Calculated properties

HSE run on RbGaBr2Cl in P-1 (remark: doubtful: it includes the strain energy of another functional's geometry) finished: enthalpy of mixing ΔH_mix from the C2/m end members RbGaCl3 and RbGaBr3 = -0.772 meV atom⁻¹